ordered Ge0.25Sn0.75S1.25Se0.75 (Pm, monoclinic), +1.6% equibiaxial strain in (001)
functional: PBE0@PBE
calculated smallest direct gap: 1.819 eV

ordered Si0.5Ge0.5 (Pm, monoclinic), +2% equibiaxial strain in (001)
functional: PET-OMAD-S (machine-learned potential)
ΔE vs. the undeformed cell: 8.853 meV per atom
average in-plane stress (tensile positive): 3.250 GPa